YPdAs₂ (#139); DFT-r2SCAN; width of hyperbolic range 0.00 eV; mean interband ε2 from 800 to 2500 nm 41
Hf₂Ni₂Be₁₅ (#166); DFT-r2SCAN; width of hyperbolic range 0.00 eV; mean interband ε2 from 800 to 2500 nm 43
Nb₆WPt (#139); DFT-r2SCAN; width of hyperbolic range 0.00 eV; mean interband ε2 from 800 to 2500 nm 68
Ca₃Mg₂Ni₇ (#166); DFT-r2SCAN; width of hyperbolic range 0.00 eV; mean interband ε2 from 800 to 2500 nm 45
CuZn (Pnma); DFT-r2SCAN; width of hyperbolic range 0.00 eV; mean interband ε2 from 800 to 2500 nm 22
Ba₂Bi₃ (#127); r2SCAN+rVV10; width of hyperbolic range 0.00 eV; mean interband ε2 from 800 to 2500 nm 21
ThPo₂Cl₂ (#12); r2SCAN+rVV10; width of hyperbolic range 1.13 eV; mean interband ε2 from 800 to 2500 nm 7.3
ScHf₄Zr₃N₈ (#166); DFT-r2SCAN; width of hyperbolic range 0.00 eV; mean interband ε2 from 800 to 2500 nm 17